Simulation summary

crystal & space group & functional & remark & enthalpy of formation [eV/atom] \\
\hline
InMoOCl$_{4}$ & #5 & rVV10 & - & -1.34 \\
CuAg$_{3}$La$_{2}$ & #8 & LDA & doubtful: it includes the strain energy of another functional's geometry & -0.24 \\
In$_{3}$AlSbAs$_{3}$ & #6 & PBEsol & - & -0.17 \\
WAg$_{2}$Se$_{4}$ & #121 & RPA@r2SCAN & - & -0.19 \\
PdCo2Sn4 & R-3m & r2SCAN+rVV10 & - & -0.09 \\
AlAgSc & #187 & AM05 & - & -0.39 \\
Cu6SnWSe4S4 & Imm2 & LDA & - & -0.39 \\
AgCuHgGeS4 & I-4 & PET-MAD-S 1.6 (machine-learned potential) & - & -0.36 \\
Hf$_{3}$SSe$_{5}$ & #156 & rev-vdW-DF2 & doubtful: it includes the strain energy of another functional's geometry & -1.43 \\
HfScC$_{2}$ & #194 & HSE06 & - & -0.61 \\
In$_{4}$PAs$_{2}$Sb & #111 & LDA & - & -0.16 \\
Pb$_{3}$As$_{4}$ & #215 & HSE06 & doubtful: it includes the strain energy of another functional's geometry & 0.19 \\
Cd$_{3}$Hg$_{3}$SeTe$_{5}$ & #156 & r²SCAN & - & -0.38 \\
RuPtW & #129 & GAM & - & 0.02 \\
AlZn$_{2}$Y & #166 & optB88-vdW & - & -0.35 \\
YHfCu2 & P4/mmm & LDA & - & -0.16 \\
SnLiAs & #166 & LDA & - & -0.40 \\
Al$_{3}$CoLa$_{3}$Si$_{2}$ & #189 & PET-OMat-S (machine-learned potential) & - & -0.59 \\
Zr$_{2}$La$_{3}$N$_{4}$ & #164 & PET-OMAD-S (machine-learned potential) & - & -1.37 \\
Be$_{2}$Si$_{2}$Bi$_{3}$Sb & #5 & PET-OMAD-S (machine-learned potential) & - & 0.27 \\
tetragonal NbYO$_{4}$ & - & PBEsol & - & -3.27 \\
Ca2Zn2In & Immm & r2SCAN+SOC & - & -0.40 \\
LiAgAl2Te4 & I-42m & PBEsol & - & -0.46 \\
Pd$_{2}$MgBa & #166 & SOGGA & - & -0.47 \\